DFT results

CrTi2HfC2N2 (Cm), 2 + 2 superlattice by PBEsol -> average nearest-neighbor distance around N (CN = 6) 2.154 angstrom, average nearest-neighbor distance around C (CN = 6) 2.148 angstrom